C15 ThRu₂, +1% biaxial strain in the (001) plane by CHGNet 0.3.0 (machine-learned potential) → E(ε) − E(0) -0.126 meV per atom, average in-plane stress (σ_xx + σ_yy)/2 (tensile > 0) -0.114 GPa